PdZnP4 [Pc, #7], Au_{Pd} defect, 1 in every 4 substituted | PET-OMAD-S (machine-learned potential) | substitution energy: 1.12 eV
SiGe [P3m1], S substituting for Ge (site 1 of 3), 1 in 12 | PBE (remark: doubtful: it includes the strain energy of another functional's geometry) | substitution energy: 1.12 eV
Ba3Sc2S6 [Fmmm, #69], Sr_{Ba} defect (13-fold site), 1 in every 9 substituted | MACE-MPA-0+D3(BJ) (machine-learned potential) | substitution energy: 0.35 eV
anhydrite (CaSO4) [Cmcm], Ag substituting for Ca, 1 in 8 | PBEsol | substitution energy: 8.62 eV
WMoSe4 [P-6m2, #187], Ta_{W} defect, 1 in every 4 substituted | LDA (remark: doubtful: it includes the strain energy of another functional's geometry) | substitution energy: -0.59 eV
diamond-cubic Ge [Fd-3m], Ga substituting for Ge, 1 in 32 | r²SCAN | substitution energy: 0.10 eV
HfZrTi2Si8 [Cm], Ta substituting for Ti, 1 in 4 | LDA (remark: doubtful: it includes the strain energy of another functional's geometry) | substitution energy: 0.87 eV
cobalt metal [Fd-3m, #227], Ni_{Co} defect (16-fold site), 1 in every 24 substituted | PBEsol | substitution energy: 0.32 eV